Q: What does PBEsol give for sanguite (KCuCl3) (P21/c) (remark: not the ground state)?
A: The minimum atomic pair distance r_min is 2.240 angstrom.

Task: estimate the r2SCAN result for a (100) slab of Co₂Pd₂Ni₅ (about 10 Å thick (on the ordered crystal's own axes)).
Answer: E_vac − EF 4.49 eV

Q: What does HSE06 give for the (010) monoclinic SrYCuSe₃ surface (No. 11) (8.1 Å film)?
A: The average nearest-neighbor distance is 2.618 angstrom, the slab thickness between the outermost nuclei is 7.401 angstrom and the minimum atomic pair distance r_min is 2.359 angstrom.

Task: estimate the WC result for tetragonal TiCuSb (No. 139) (remark: doubtful: it includes the strain energy of another functional's geometry).
Answer: E_form -0.28 eV per atom

Q: What does SCAN+rVV10 give for orthorhombic FeAl₆ (No. 63)?
A: The N(E) within ~0.4 eV of EF is 0.316 states/eV per atom.

Q: What does HSE06 give for the (112̄0) rhombohedral PbSnSSe surface (No. 160) (10.5 Å film) (remark: doubtful: the cells may differ in a second way, such as a distortion that only some of them made, so their differences needn't come from the stated change)?
A: The E_vac − E_CBM is 3.63 eV.

Task: estimate the HSE06+D3 result for a two-dimensional crystal of monoclinic InSbSTe₂ (No. 6) (1 layer).
Answer: cleavage energy Ecl 0.21 J/m^2

Task: estimate the r2SCAN result for a neutral native lanthanum interstitial (Laᵢ) in orthorhombic LaPt₃Al₂ (No. 63) (24-atom cell).
Answer: maximum host-atom displacement Δr_max 0.903 angstrom

Q: What does r2SCAN give for a neutral aluminum vacancy (V_Al) (site 3 of 5) in triclinic Ag₃Al₅ (No. 1) (32-atom cell) (remark: doubtful)?
A: The N(E) within ~0.4 eV of EF is 0.325 states/eV per atom.

Q: What does PBEsol give for nickel at the ruthenium position (Ni_Ru) in tetragonal perovskite SrRuO₃ (No. 140) (1 in 8) (remark: doubtful)?
A: The N(E) within ~0.4 eV of EF is 0.578 states/eV per atom, the spin polarization near EF is -12.27 %, the total spin magnetic moment of the cell is 10.38 Bohr magnetons and the largest local spin magnetic moment μ_spin is 1.563 Bohr magnetons.

Task: estimate the r²SCAN+SOC result for the (001) orthorhombic Rh₆Zn₅B surface (No. 71) (18.4 Å film).
Answer: E_vac − EF 4.71 eV

Task: estimate the r²SCAN+SOC result for neutral antisite antimony on the scandium sublattice (Sb_Sc) (11-fold site) in trigonal Sc₆IrSb₂ (No. 157) (27-atom cell).
Answer: N(E) within ~0.4 eV of EF 0.833 states/eV per atom

Task: estimate the HSE06 result for tetragonal KHBr₂ (No. 140).
Answer: elastic stiffness constant C44 4.21 GPa, VRH Poisson's ratio 0.272, longitudinal wave velocity of the polycrystalline aggregate 2.630 km/s, speed of sound (shear waves, polycrystal) 1.471 km/s and Debye temperature (elastic) 158.9 K

Q: What does PBEsol give for a neutral hydrogen vacancy (V_H) in perovskite LiNiH₃ (40-atom cell, from the pure elements)?
A: The E_f is 0.75 eV.

Q: What does PBEsol give for the (100) surface of SrAu2Zn2 (I4/mmm) (4.2 Å film)?
A: The N(E) within ~0.2 eV of EF is 0.407 states/eV per atom.

Q: What does PBEsol give for monoclinic Zn₂SnPbAs₂Sb₂ (No. 5)?
A: The E_form is 0.01 eV per atom.

Task: estimate the r²SCAN+SOC result for the (010) monoclinic AgGeSiP₃ surface (No. 8) (7.5 Å film).
Answer: ionization potential (IP) 5.41 eV

Q: What does r2SCAN give for the (100) tetragonal AlB₂As₃ surface (No. 119) (8.9 Å film)?
A: The surface formation energy is 1.01 J/m^2.

Task: estimate the r²SCAN+SOC result for cadmium at the aluminum position (Cd_Al) (site 2 of 2) in tetragonal NbPt₁₂Al₃ (No. 123) (1 in 6) (remark: doubtful: it includes the strain energy of another functional's geometry).
Answer: energy of substitution 1.81 eV

Q: What does r2SCAN give for gold at the silver position (Au_Ag) in cubic AgCu₂ (No. 227) (1 in 8)?
A: The lattice constant a is 6.874 angstrom, the average of the 16 shortest interatomic distances from the doping site is 2.881 angstrom and the relative variation of the volume per atom is -0.100 %.

Task: estimate the r2SCAN result for a neutral O vacancy (next to 1 Os) in Ca2OsInO6 (P21/c) (40-atom cell, from the pure elements) (remark: not the ground state).
Answer: E_f 4.72 eV

Task: estimate the PBEsol result for rhombohedral MgSn₂As₂ (No. 166).
Answer: E_form -0.25 eV per atom

Task: estimate the MS-B86bl result for hexagonal Y₃Rh₉Sn₃Si₂ (No. 189).
Answer: N(E) within ~0.4 eV of EF 0.281 states/eV per atom

Task: estimate the PET-OMat-S (machine-learned potential) result for tetragonal Cs₃Au₂I (No. 123).
Answer: E_form -0.77 eV per atom

Task: estimate the PBEsol result for orthorhombic HfTi₅In₆ (No. 71).
Answer: Debye temperature (elastic) 341.3 K

Task: estimate the r2SCAN result for titanium at the vanadium position (Ti_V) (site 4 of 7) in orthorhombic V₁₅W (No. 65) (6.67% Ti).
Answer: N(E) within ~0.4 eV of EF 1.561 states/eV per atom

Q: What does PBEsol give for the (10-10) surface of Mg3Y3CuGe2 (P-62m) (6.2 Å film) (remark: doubtful)?
A: The N(E) within ~0.2 eV of EF is 0.607 states/eV per atom.

Q: What does r²SCAN+D4 give for zincblende CuCl?
A: The calculated VBM–CBM gap is 0.98 eV.
In experiments on it, the band gap is 3.4 eV (0 K).

Q: What does PBEsol give for the (001) surface of Sc6MnGa5 (Immm) (20.8 Å film)?
A: The surface formation energy is 1.39 J/m^2.

Q: What does LDA give for trigonal SnSi₅ (No. 156)?
A: The N(E) within ~0.4 eV of EF is 0.106 states/eV per atom.

Task: estimate the GAM result for lithium at the silicon position (Li_Si) (site 1 of 2) in orthorhombic SiO₂ (No. 19) (1 in 8).
Answer: total spin magnetic moment of the cell 3 Bohr magnetons and largest local spin magnetic moment μ_spin 0.619 Bohr magnetons

Task: estimate the HSE06 result for orthorhombic Y₂S₂Se (No. 71).
Answer: volume 27.6 A^3/atom